Computed values

* (001)Si/SiO2 structure (model no. 3), Si atom (bonded to 1 O at 1.61 Å, 1 S at 2.12 Å and 2 Si at 2.29 to 2.30 Å; bonded to the added S; 2.7 Å into the Si from the interface) at a regular Si-Si bond with added S (charge 0; 1.5 Å into the Si from the interface) in a stack: r2SCAN ΔSCF on HSE06 geometries (remark: atoms' shifts narrowly missed their lab check; one small model of the interface; the frozen core made Si's shifts 12% too large in test molecules) Si 2p CLS vs. the same atom with the defect absent 0.60 eV
* beta-Si3N4 [P63/m], Ge on Si's site next to a vacancy of N, charge -2, spin 1/2, on the N site with 3 Si at a mean 1.74 Å, about Cs symmetry, nucleus: N with 2 Si at 1.66 to 1.67 Å and 1 Ge at 2.15 Å, 2.15 Å from the atom with the most spin, mean of 2 alike: HSE p-projected spin magnetization within the atom's PAW sphere 0.051 electrons
* H adatom on free-standing monolayer 2H-MoS2: dielectric-dependent range-separated hybrid r2SCAN (remark: such values missed their lab check) transition level ε(0/+) measured from the VBM 1.53 eV, transition level ε(0/+) measured down from the CBM 1.22 eV, CTL (+1/0) w.r.t. vacuum -5.13 eV, transition level ε(-/0) measured from the VBM 2.38 eV, transition level ε(-/0) measured down from the CBM 0.37 eV, CTL (0/-1) w.r.t. vacuum -4.28 eV
* Zn and Sn co-doped wurtzite GaN (4.17% and 4.17% of cation sites, respectively), 0 GPa, Ga44Zn2Sn2N48 quasirandom supercell, single configuration: DFT-LDA (remark: not checked against measurements) square of the thickness-mode electromechanical coupling factor k_t 1.9 %